First-principles data

Task: estimate the rev-vdW-DF2 result for the reaction AlH(acac)* → Al(acac)* + H* on Al/Ni-terminated NiAl(110) (acac: acetylacetonate).
Answer: Al-H separation at the saddle point for the dissociating bond 2.53 Å, rigid-slab imaginary frequency at the first-order saddle point, given as a positive number 263 1/cm, Q_ads^TS (Bader, net) 0.56 e and ZPE(TS) − ZPE(reactant state) -0.06 eV

Q: What does rev-vdW-DF2 give for the reaction AlHF2* → AlF2* + H* on Al-terminated Al3Ta(110)?
A: The Al-H separation at the saddle point for the dissociating bond is 2.64 Å, the rigid-slab imaginary frequency at the first-order saddle point, given as a positive number is 373 1/cm, the Q_ads^TS (Bader, net) is -1.15 e and the ZPE(TS) − ZPE(reactant state) is -0.05 eV.

Task: estimate the rev-vdW-DF2 result for the reaction AlH(hfac)* → Al(hfac)* + H* on Ir(111) (hfac: hexafluoroacetylacetonate) (remark: the barrier may be far too high, as the path may not begin at the reactant's lowest pose).
Answer: Al-H separation at the saddle point for the dissociating bond 2.49 Å, rigid-slab imaginary frequency at the first-order saddle point, given as a positive number 314 1/cm, Q_ads^TS (Bader, net) 0.38 e and ZPE(TS) − ZPE(reactant state) -0.04 eV

Task: estimate the rev-vdW-DF2 result for the reaction AlH(N(CH3)3)* → Al(N(CH3)3)* + H* on Rh(111).
Answer: Al-H separation at the saddle point for the dissociating bond 2.47 Å, rigid-slab imaginary frequency at the first-order saddle point, given as a positive number 361 1/cm and Q_ads^TS (Bader, net) 1.70 e

Task: estimate the rev-vdW-DF2 result for the reaction AlH2(acac)* → AlH(acac)* + H* on Al/Ir-terminated IrAl(110) (acac: acetylacetonate).
Answer: Al-H separation at the saddle point for the dissociating bond 2.80 Å, rigid-slab imaginary frequency at the first-order saddle point, given as a positive number 417 1/cm, Q_ads^TS (Bader, net) 0.93 e and ZPE(TS) − ZPE(reactant state) -0.06 eV

Task: estimate the rev-vdW-DF2 result for the reaction AlH(Cp)* → Al(Cp)* + H* on Al-terminated θ-CuAl2(001).
Answer: Al-H separation at the saddle point for the dissociating bond 2.88 Å, rigid-slab imaginary frequency at the first-order saddle point, given as a positive number 31 1/cm, Q_ads^TS (Bader, net) -0.50 e and ZPE(TS) − ZPE(reactant state) -0.02 eV

Task: estimate the rev-vdW-DF2 result for H scission step AlH₂(N(CH₃)₃)* → AlH(N(CH₃)₃)* + H* on the Al/Sc termination of Al₃Sc(111).
Answer: Al-H separation at the saddle point for the dissociating bond 1.98 Å, rigid-slab imaginary frequency at the first-order saddle point, given as a positive number 273 1/cm, Q_ads^TS (Bader, net) -0.72 e and ZPE(TS) − ZPE(reactant state) -0.08 eV

Q: What does rev-vdW-DF2 give for the reaction AlH3(N(CH3)3)* → AlH2(N(CH3)3)* + H* on Al-terminated RuAl(100) precovered with 22.3 Ru per nm² (surface cell area 1.07 nm²) (remark: the layer is metastable)?
A: The Al-H separation at the saddle point for the dissociating bond is 2.81 Å, the rigid-slab imaginary frequency at the first-order saddle point, given as a positive number is 368 1/cm, the Q_ads^TS (Bader, net) is 0.90 e and the ZPE(TS) − ZPE(reactant state) is -0.04 eV.

Q: What does rev-vdW-DF2 give for scission of AlH(CH₃)F* into Al(CH₃)F* and H* on γ-TiAl(110) terminated by Al?
A: The Al-H separation at the saddle point for the dissociating bond is 1.95 Å, the rigid-slab imaginary frequency at the first-order saddle point, given as a positive number is 32 1/cm, the Q_ads^TS (Bader, net) is -1.10 e and the ZPE(TS) − ZPE(reactant state) is -0.03 eV.

Q: What does rev-vdW-DF2 give for loss of one H atom from adsorbed AlHCl to the surface, forming AlCl* and H*, on Al-terminated Al₃Ti(110)?
A: The Al-H separation at the saddle point for the dissociating bond is 2.50 Å, the rigid-slab imaginary frequency at the first-order saddle point, given as a positive number is 357 1/cm, the Q_ads^TS (Bader, net) is -0.97 e and the ZPE(TS) − ZPE(reactant state) is -0.06 eV.

Q: What does rev-vdW-DF2 give for the AlH(a) → Al(a) + H(a) dissociation step on the Co(0001) facet (remark: the saddle is mainly another motion than the bond's breaking)?
A: The Al-H separation at the saddle point for the dissociating bond is 1.64 Å, the rigid-slab imaginary frequency at the first-order saddle point, given as a positive number is 618 1/cm, the Q_ads^TS (Bader, net) is 0.78 e and the ZPE(TS) − ZPE(reactant state) is -0.04 eV.

Task: estimate the rev-vdW-DF2 result for the W(110) surface reaction step AlH₃Cl(s) + WO₂Cl(s) → WHO₂Cl(s) + AlH₂Cl(s), with (s) denoting an adsorbed surface species.
Answer: Al-H separation at the saddle point for the dissociating bond 2.98 Å, length of the forming H-W bond in the transition state 2.11 Å, rigid-slab imaginary frequency at the first-order saddle point, given as a positive number 53 1/cm and ZPE(TS) − ZPE(reactant state) 0.00 eV